* Sc3HfN4 (Cmmm), -2% uniaxial strain along [001]: HSE06 calculated band gap 0.00 eV
* Hf4TeS (P-6m2), ordered, space group P-6m2, 50% unlike pairs: r2SCAN density of states within about 0.4 eV of the Fermi level 0.414 states/eV per atom, energy relative to the P-6m2 order with 0% unlike pairs 43.10 meV/atom
* Cu4Si (I4/m), -1% strain applied along the [110] axis: LDA calculated band gap 0.00 eV
* IrMo4Al5 (P4/mmm): HSE06 volume 14.8 Å³/atom
* Li2TiBr6 (P-31m), on the lattice of Li2HfBr6: RS-DDH calculated band gap 3.12 eV
* AuInSTe (R3m): HSE06 calculated band gap 0.00 eV
* SrScAg2Ga2 (P-3m1): HSE06 bulk modulus 59 GPa
* Y2TaNbO8 (P2): HSE06 calculated smallest direct gap 5.412 eV, median energy of the optical transitions 9.985 eV
* Ca5MgTe5S (Cm), biaxially strained by +1.5% in the (100) plane: PET-MAD-S 1.6+D3(BJ) (machine-learned potential) energy relative to the unstrained cell 3.237 meV/atom, mean in-plane stress, positive in tension 1.172 GPa
* MgCd2Sn2Se5 (R3m), R3m order with 20% unlike pairs: PBEsol density of states within about 0.4 eV of the Fermi level 0.084 states/eV per atom
* Y2CuPtGa4Al8 (I4/mmm): r2SCAN density 5.421 g/cm³, mean distance to the nearest neighbour 2.552 Å, lattice constant a 5.886 Å, lattice constant c 16.46 Å, mean distance from the Cu site to its 8 nearest neighbours 2.484 Å
* Ti2Ru7 (Fmmm), +1.5% uniaxial strain along [001], other dimensions held: r2SCAN calculated band gap 0.00 eV